DFT results

NiTa2F12 (P-1) by r²SCAN+U+rVV10 → Ni-projected spin moment magnitude from a calculation with spin-orbit coupling 1.76 Bohr magnetons, total m_s (with SOC) 2.00 μB per formula unit
Hf3Ti2Rh3 (Immm, no. 71) by r2SCAN → Ti-projected spin moment magnitude from a calculation with spin-orbit coupling 0.59 Bohr magnetons
Y6MnSb2 (P-62m, no. 189) by r²SCAN+rVV10 → Y-projected spin moment magnitude from a calculation with spin-orbit coupling 0.38 Bohr magnetons, Mn-projected spin moment magnitude from a calculation with spin-orbit coupling 3.85 Bohr magnetons, total m_s (with SOC) 1.37 μB per formula unit
Mn5Pd4Pt (Pmmm, no. 47) by r2SCAN → Mn-projected spin moment magnitude from a calculation with spin-orbit coupling 4.10 Bohr magnetons
Na3Sc2PaSe6 (C2/m) by r2SCAN → Sc-projected spin moment magnitude from a calculation with spin-orbit coupling 0.18 Bohr magnetons, Pa-projected spin moment magnitude from a calculation with spin-orbit coupling 1.00 Bohr magnetons
Cs3PbMn2Br9 (P-3m1, no. 164) by r²SCAN+U+rVV10 → Mn-projected spin moment magnitude from a calculation with spin-orbit coupling 4.52 Bohr magnetons
Ti2AuIn (Pmmn, no. 59) by r2SCAN → Ti-projected spin moment magnitude from a calculation with spin-orbit coupling 1.11 Bohr magnetons
VWFe2 (P4/mmm) by r2SCAN → V-projected spin moment magnitude from a calculation with spin-orbit coupling 1.17 Bohr magnetons, Fe-projected spin moment magnitude from a calculation with spin-orbit coupling 2.44 Bohr magnetons, total m_s (with SOC) 3.16 μB per formula unit
NaPtI4 (C2/m, no. 12) by r²SCAN+rVV10 → Pt-projected spin moment magnitude from a calculation with spin-orbit coupling 0.40 Bohr magnetons
Zr6CrTe2 (P-62m, no. 189) by r2SCAN → Cr-projected spin moment magnitude from a calculation with spin-orbit coupling 2.62 Bohr magnetons
K2PaI2Br4 (C2/m, no. 12) by r²SCAN+rVV10 → Pa-projected spin moment magnitude from a calculation with spin-orbit coupling 0.90 Bohr magnetons, total m_s (with SOC) 0.94 μB per formula unit
TiTaCo2Ir2Zn2 (P-4m2, no. 115) by r2SCAN → Co-projected spin moment magnitude from a calculation with spin-orbit coupling 1.36 Bohr magnetons
Cs2Ba2NpO6 (C2/m, no. 12) by r²SCAN+U → Np-projected spin moment magnitude from a calculation with spin-orbit coupling 0.99 Bohr magnetons, total m_s (with SOC) 0.95 μB per formula unit
Bi2CdRhO6 (R3, no. 146) by r2SCAN → Rh-projected spin moment magnitude from a calculation with spin-orbit coupling 0.34 Bohr magnetons, total m_s (with SOC) 0.96 μB per formula unit
Cr2Pd9Sb (P4/mmm, no. 123) by r2SCAN → Cr-projected spin moment magnitude from a calculation with spin-orbit coupling 3.43 Bohr magnetons
IrPd4Pt15 (P4/mmm, no. 123) by r2SCAN → Ir-projected spin moment magnitude from a calculation with spin-orbit coupling 0.00 Bohr magnetons, Pd-projected spin moment magnitude from a calculation with spin-orbit coupling 0.00 Bohr magnetons, Pt-projected spin moment magnitude from a calculation with spin-orbit coupling 0.00 Bohr magnetons, total m_s (with SOC) 0.00 μB per formula unit
Ba2Pt3RhO12 (R-3m, no. 166) by r2SCAN → Pt-projected spin moment magnitude from a calculation with spin-orbit coupling 0.16 Bohr magnetons, Rh-projected spin moment magnitude from a calculation with spin-orbit coupling 0.76 Bohr magnetons, O-projected spin moment magnitude from a calculation with spin-orbit coupling 0.17 Bohr magnetons, total m_s (with SOC) 0.35 μB per formula unit
LaPuO2Te (I4mm, no. 107) by r2SCAN → Pu-projected spin moment magnitude from a calculation with spin-orbit coupling 4.13 Bohr magnetons, total m_s (with SOC) 4.84 μB per formula unit
NpSCl (Pmmn, no. 59) by r²SCAN+rVV10 → Np-projected spin moment magnitude from a calculation with spin-orbit coupling 3.55 Bohr magnetons
Rb3PaU2Se6 (C2/m, no. 12) by r²SCAN+rVV10 → Pa-projected spin moment magnitude from a calculation with spin-orbit coupling 1.13 Bohr magnetons, U-projected spin moment magnitude from a calculation with spin-orbit coupling 2.52 Bohr magnetons
Sr2CoPtO6 (P-1, no. 2) by r²SCAN+U → Co-projected spin moment magnitude from a calculation with spin-orbit coupling 2.92 Bohr magnetons, Pt-projected spin moment magnitude from a calculation with spin-orbit coupling 0.34 Bohr magnetons, O-projected spin moment magnitude from a calculation with spin-orbit coupling 0.18 Bohr magnetons, total m_s (with SOC) 4.70 μB per formula unit
KPbCuBr5 (C2/c) by r²SCAN+U+rVV10 → Cu-projected spin moment magnitude from a calculation with spin-orbit coupling 0.45 Bohr magnetons
InCmBr6 (C2) by r²SCAN+rVV10 → abs(m_s) on Cm (SOC) 6.58 Bohr magnetons, total m_s (with SOC) 6.84 μB per formula unit
NaBa4Pu3O12 (C2/m) by r2SCAN → Pu-projected spin moment magnitude from a calculation with spin-orbit coupling 2.49 Bohr magnetons
ScHfIn2 (P4/mmm) by r2SCAN → Sc-projected spin moment magnitude from a calculation with spin-orbit coupling 0.44 Bohr magnetons
HfMnAl (Imma, no. 74) by r2SCAN → Mn-projected spin moment magnitude from a calculation with spin-orbit coupling 3.25 Bohr magnetons
BiMn3(BO3)4 (C2, no. 5) by r²SCAN+U → Mn-projected spin moment magnitude from a calculation with spin-orbit coupling 3.35 Bohr magnetons, total m_s (with SOC) 4.00 μB per formula unit
PuTc4As2 (Cmmm, no. 65) by r2SCAN → Pu-projected spin moment magnitude from a calculation with spin-orbit coupling 4.78 Bohr magnetons
Fr2LiCrCl6 (P-3m1, no. 164) by r²SCAN+U+rVV10 → Cr-projected spin moment magnitude from a calculation with spin-orbit coupling 2.74 Bohr magnetons
Pu2ClF4 (R-3m, no. 166) by r2SCAN → Pu-projected spin moment magnitude from a calculation with spin-orbit coupling 4.67 Bohr magnetons, total m_s (with SOC) 10.71 μB per formula unit
KPuO3Cl (Cmcm, no. 63) by r²SCAN+U → Pu-projected spin moment magnitude from a calculation with spin-orbit coupling 1.53 Bohr magnetons, total m_s (with SOC) 1.84 μB per formula unit
MnCuAuZn (F-43m, no. 216) by r2SCAN → Mn-projected spin moment magnitude from a calculation with spin-orbit coupling 4.02 Bohr magnetons, total m_s (with SOC) 4.11 μB per formula unit